First-principles data

When HfZrSe<sub>2</sub>Te<sub>2</sub> [No. 164] (+1% (0001) biaxial strain) is calculated with N12, the computed band gap is 0.00 eV.
We ran r²SCAN-L on Ti<sub>5</sub>Se<sub>4</sub> [No. 87] and found that its computed band gap is 0.00 eV.
We ran GGA-PBEsol on Ga<sub>5</sub>N<sub>2</sub>P<sub>2</sub>As [No. 44] (-1% [010] uniaxial strain) and found that its electron effective mass is 0.07 m_e.
We ran r²SCAN on NpSb<sub>2</sub> [No. 129] (remark: not the ground state) and found that its magnetic moment is 1.11 μB/atom.
When Pb2HfS4 [Pbam] is calculated with r²SCAN, the volume is 25.2 Å³/atom.
When Rh<sub>3</sub>Ni<sub>3</sub>Ru<sub>2</sub>Al<sub>8</sub> [No. 123] is calculated with r²SCAN+SOC, the volume is 12.7 Å³/atom.
When CaWSe<sub>4</sub> [No. 88] is calculated with PET-MAD-S 1.6 (machine-learned potential), the bulk modulus is 38 GPa.
We ran GGA-PBEsol on NbV<sub>3</sub>O<sub>8</sub> [No. 10] and found that its mean distance from the Nb site to its 6 nearest neighbours is 1.979 Å.